Simulation summary

With r2SCAN+rVV10, we obtain for the etch step *YF2 + *O + HF(g) + H2O(g) → *YF2-F + *O-H + H2O(g) (HF splitting its H-F bond over YF2 and O, with H2O as the proton's relay) on fluorinated bixbyite Y2O3(111), with 3.1 bridging F per nm² (1.94 nm² cell) a r(Y–F) for the newly formed bond, product of 2.09 angstrom and a r(O–H) for the newly formed bond, product of 0.98 angstrom.